DFT results

Mo-doped α-Ga<sub>2</sub>O<sub>3</sub> (space group R-3c), 1.56% Mo on the Ga sublattice, 6.5×10²⁰ cm⁻³, periodic dopants in the neutral charge state, lattice vectors of the r2SCAN-relaxed undoped host, spin-orbit effects omitted by TASK on r²SCAN geometries (remark: not checked against measurements) -> magnetic moment per dopant 3 μB, magnetic moment on Mo 2.61 μB, magnetic moment on Mo's neighbors 0.00 μB
cubic BN (F-43m) with C on 1.56% of the B sites (1.3×10²¹ cm⁻³), periodic array of neutral dopants, at the undoped r2SCAN lattice, site symmetry 3m, no spin-orbit coupling by TASK on r²SCAN geometries (remark: not checked against measurements) -> magnetic moment per dopant 1 μB, magnetic moment on C 0.48 μB, magnetic moment on C's neighbors 0.09 μB